Compound & System & Theory & Remark & Segregation energy from its most stable site in bulk Ru (negative if bound) (most stable site) [eV] \\
\hline
O at the (11-21)[1-100] symmetric tilt grain boundary in hcp Ru & 1.19 solute atoms per nm² & r²SCAN & this method missed its lab check & -0.60 \\